{"compound": "Y2Ag7", "space_group": "Cmcm", "method": "r²SCAN", "smallest silver–silver separation d_min [angstrom]": 2.71, "nearest-neighbour Y–Ag distance [angstrom]": 3.13}
{"compound": "hexagonal YbPdPb", "space_group": "No. 189", "method": "r²SCAN", "nearest-neighbour Pd–Pb distance [angstrom]": 2.86, "nearest-neighbour Yb–Pd distance [angstrom]": 3.07}